Computed values

bare (-111) surface of monoclinic HfO2, surface Hf atom (bonded to 5 O, and to Cl of the adsorbate; 0.7 Å below the adsorbate-free surface's top heavy atom) beside the adsorbed product of the step SiCl3* → SiCl2* + Cl* (earlier: Si2Cl6 dissociates at its bond to SiCl3; SiCl3 = trichlorosilyl), coverage 0.76 per nm² by HSE06 ΔSCF on r²SCAN+rVV10 geometries (remark: its lab check passed, but had no case like this; its calibration, in a metal, may not carry over; the product may have lower forms; less sure for a transition metal in a compound) -> Hf 4f7/2 core ionization energy (relative to the vacuum level of the surface with no adsorbate, calibrated using one experimental peak) 21.43 eV